Simulation summary

CH₃CH₂I(ads) → CH₃CHI(ads) + H(ads) on Ir(111) at a Cl precoverage of 7.8 nm⁻², 1.03 nm² cell by harmonic transition-state theory on RPBE//rev-vdW-DF2 (remark: the barrier may be too high, as the path starts above the reactants' lowest state; the layer rearranges into a higher form than its reference, and a lower one may exist; the search may have missed a lower arrangement of the layer; the reactant is unbound in this method, so this means little) => log10 of the forward rate constant in s⁻¹ (200 °C) -8.3, log10 of the forward rate constant in s⁻¹ (300 °C) -4.7, log10 of the forward rate constant in s⁻¹ (400 °C) -2.2
surface reaction Al(CH₃)Cl₂_ads → Al(CH₃)Cl_ads + Cl_ads on single-crystal Rh(100) by harmonic transition-state theory on r2SCAN+rVV10//rev-vdW-DF2 (remark: the same calculation in rev-vdW-DF2 missed its lab check on barriers) => log10 of the forward rate constant in s⁻¹ (200 °C) 11.9, log10 of the forward rate constant in s⁻¹ (300 °C) 12.0, log10 of the forward rate constant in s⁻¹ (400 °C) 12.1, log10 of the backward rate constant in s⁻¹ (300 °C, per site at unit coverages) 7.4, log10 of the reaction probability per collision from the gas (300 °C) 0.0